{"compound": "Sb2Te3", "system": "struck Te lattice atom, Bi2Te3-type, 6 Sb nearest neighbours, 140 atoms, 0 K, lattice fixed at r2SCAN+rVV10, PKA launched about 3° off [10-10], 36° away from a bonded neighbour, passing 1.9 Å from the Sb atom lying 2.6 Å ahead, one run with an 10.9 eV PKA", "method": "r²SCAN molecular dynamics", "PKA displacement magnitude Δr(t = 883.09 fs) [Å]": 0.16}
{"compound": "Rh(acac)3(ads) → Rh(acac)2(ads) + acac(ads) on CO-precovered Rh(111) (3.8 CO/nm²)", "system": "1.57 nm² cell, acac: acetylacetonate", "method": "r²SCAN+rVV10//rev-vdW-DF2", "remark": "the same calculation in rev-vdW-DF2 missed its lab check on clean surfaces' barriers; the energy of spin polarization is rev-vdW-DF2's; DFT didn't follow the whole path; the slab's lower magnetic state isn't used; the clean surface's value is doubtful", "ETS(covered) − ETS(clean), both relative to the gas phase [eV]": -0.21}
{"compound": "wurtzite GaN", "system": "nearest-neighbor Fe_Ga–F_N pair, charge +2, spin 5/2, about Cs symmetry, nucleus: Ga with 4 N at 1.94 to 1.95 Å, 3.23 Å from the atom with the most spin", "method": "HSE06 hybrid DFT", "remark": "the isotropic part lacks core polarization", "⁶⁹Ga principal hyperfine coupling constant (smallest in magnitude) [MHz]": 5.29, "intermediate-magnitude principal value of the ⁶⁹Ga hyperfine tensor [MHz]": 5.88, "principal value of A(⁶⁹Ga) with the greatest magnitude [MHz]": 10.1}
{"compound": "OH-terminated amorphous HfO2 (6.7 OH nm⁻²)", "system": "Si atom (bonded to 2 Cl, and to O of the surface) of intact adsorbed SiCl2, areal coverage of 0.84 per square nanometer", "method": "r²SCAN ΔSCF on r²SCAN+rVV10 geometries", "remark": "its lab check passed, but had no case like this; one small patch, and a learned potential made the glass; a bond of the surface opens", "BE(Si 2p3/2) relative to E_vac of the surface prior to adsorption (single-line experimental calibration) [eV]": 105.30}
{"compound": "bare Ir(111)", "system": "band of the umbrella of CH3 bonded to Pt (the higher in wavenumber of 2 such; one mode per cell) at the reacting site after the step Pt(MeCp)Me3 → C9H15Pt* + H* (Pt(MeCp)Me3 dissociates at a C-H bond of the ring's methyl), 1.0 nm² cell", "method": "rev-vdW-DF2", "remark": "such values missed their lab check in r2SCAN+rVV10; the product may have lower forms", "harm. freq. [cm⁻¹]": 1239}
{"compound": "a-InGaZnO4 (6.9 OH/nm²)", "system": "gain peak (mostly the bend of OH bonded to Ga and In; the lower in wavenumber of 2 such) in the infrared difference spectrum (after less before, reacting groups only, field normal to the surface, 20 cm-1 line width) of the step O-H* + O-WF5* → (O)2WF4* + HF (earlier: WF6 binds at O-H and loses F as HF), simulation cell of 1.2 nm²", "method": "r²SCAN+rVV10", "remark": "such values missed their lab check in r2SCAN+rVV10; one small patch, and a learned potential made the glass; the product may have lower forms", "harm. freq. [cm⁻¹]": 1063}
{"compound": "B4 ZnO with 8.33% S occupancy of the anion site", "system": "fully relaxed Zn48O44S4 supercell", "method": "DFT-LDA", "remark": "not checked against measurements", "a-axis lattice parameter [Å]": 3.230, "lattice constant c [Å]": 5.230}
{"compound": "beta-Si3N4", "system": "nearest-neighbor H_i–Mg_Si pair, total magnetization (μB): 1 for q = 0, 0 for q = -1, metastable minimum for q = 0", "method": "HSE06 hybrid DFT", "remark": "such energies were too low in their lab check", "Eem^vert (e⁻ capture, initial q = 0) [eV]": 4.47, "vertical absorption energy for exciting a valence band electron to the defect at charge 0 [eV]": 1.30}